Calculated properties

Q: What does r²SCAN give for Ru2O5 (space group C2/c)?
A: The net spin moment is 0.00 μB per atom.

Q: What does r²SCAN give for Ta2Re (space group I4/mmm)?
A: The net spin moment is 0.00 μB per atom.

Task: estimate the r2SCAN+rVV10 result for K2Zn13Te14 (space group P-4m2, no. 115).
Answer: net spin moment 0.00 μB per atom

Task: estimate the HSE06 result for BeSiO3 (space group Ibam).
Answer: net spin moment 0.00 μB per atom

Q: What does r²SCAN give for CrPt4Ga2 (space group Pnma)?
A: The net spin moment is 0.00 μB per atom.

Task: estimate the r²SCAN result for ScAl7O12 (space group Pc, no. 7).
Answer: net spin moment 0.00 μB per atom

Task: estimate the r²SCAN result for Ta16Au3C8Sb3 (space group Imm2).
Answer: net spin moment 0.00 μB per atom

Q: What does r2SCAN+rVV10 give for CdZnPBr (space group Pna21, no. 33)?
A: The net spin moment is 0.00 μB per atom.